First-principles data

## Cu(100) at a terrace loading of 1.0 I/nm², etch step *Cu + *I → CuI(g) (the Cu is an adatom, and takes I from the terrace), 1.01 nm² cell
r2SCAN+rVV10 results
qTS(I) of the reacting atom (Bader): -0.36 e

## Co(0001) at a terrace loading of 1.2 I/nm², etch step *Co + *I → CoI(g) (the Co is an adatom, and takes I from the terrace), 0.84 nm² cell
r2SCAN+rVV10 results
qTS(I) of the reacting atom (Bader): -0.37 e